compound	symmetry	case	observed	method	ΔH_f [eV per atom]
TiMnFeSi	F4̄3m	-	-	r2SCAN meta-GGA	-0.4
BeTa₄Se₈	F4̄3m	-	-	r2SCAN+rVV10	-0.9
AlSiS3	P-31m	-	-	r2SCAN+rVV10	-0.9
BeGa₄Se₇	P1	-	-	HSEsol	-0.7
SbAs2Se6	C2/c	-	-	r2SCAN+rVV10	0.0
Ga5As5H5IBr4	Cm	-	-	r2SCAN+rVV10	-0.4
CdAlAsTe	R3m	-	-	HSE06 hybrid DFT	-0.5
WMoB₈	P6̄m2	-	-	r2SCAN meta-GGA	-0.3
WMoS₄	P6̄m2	-	-	r2SCAN+rVV10	-1.0
Be2GeO4	Pmn21	-	-	r2SCAN meta-GGA	-2.4
Cs₃AlO₃	P2₁/c	-	-	r2SCAN meta-GGA	-2.1
polonium dioxide	Fm3̄m	spin polarization neglected	PoO2 (cubic, Fm-3m): formation enthalpy -252 kJ/mol (298.15 K)	HSE06 hybrid DFT	-0.8
Cs₂Te₃	Cmc2₁	-	-	r2SCAN meta-GGA	-0.9
TlSbO₂	I4̄	-	-	r2SCAN meta-GGA	-1.2
Na₄Al₄Ge₁₂Si₇	I4̄3m	-	-	r2SCAN meta-GGA	0.0
CdZnSe2	P-4m2	-	-	r2SCAN meta-GGA	-0.8
alpha-boron suboxide	-	-	-	r2SCAN meta-GGA	-0.7
Pb2TiVO6	I4mm	-	-	r2SCAN meta-GGA	-2.3
CsRbLuGaO₄	I4̄	-	-	r2SCANh	-2.4
Ba₃P	C2/m	-	-	DFT-LDA	-0.6
Cs₂LuGaO₄	Cmc2₁	-	-	r2SCANh	-2.4
CaRhH₃	Pm3̄m	-	-	DFT (PBEsol)	-0.7
BaIr₂Sn₂	P2₁/c	-	-	r2SCAN meta-GGA	-0.5
ZnGa₂P₂S	Cmc2₁	-	-	r2SCAN meta-GGA	-0.6
SrCaSb₂S₄F₂	P2₁	-	-	r2SCAN+rVV10	-2.0
cubic PbHfO3	Pm-3m	-	-	r2SCANh	-2.7
cadmium selenide	Pa3̄	-	CdSe (α, P63mc): formation enthalpy -146.8 kJ/mol (298.15 K, Knudsen/torsion effusion)	HSE06 hybrid DFT	-0.7
Sr4TiTa3O12	P4/mcc	-	-	r2SCAN meta-GGA	-3.2
Pt₇VO₁₆	C2/m	-	-	r2SCAN+U	-1.0
Li₂Ag₄Te₃	P3̄m1	-	-	r2SCAN+rVV10	-0.4
Al₄Si₃O₁₂	Pnma	-	-	HSE06 hybrid DFT	-2.9
W2RuB6	Cmcm	-	-	r2SCAN meta-GGA	-0.4